We ran GGA-PBEsol on CaPbHgO$_2$Cl$_2$ (Cm, #8) and found that its θ$_D$ from elastic constants is 201.8 K.
We ran vdW-DF-cx on Mg5TeSe4 (Immm) and found that its θ$_D$ from elastic constants is 359.2 K.
When WRh (Pmma, #51) is calculated with HSE, the θ$_D$ from elastic constants is 441.3 K.
When lonsdaleite (C) (P6$_3$/mmc, #194) is calculated with r²SCAN, the θ$_D$ from elastic constants is 2284 K. Experiment gives C (diamond, Fd-3m) a Debye temperature of 1860 K (approximate).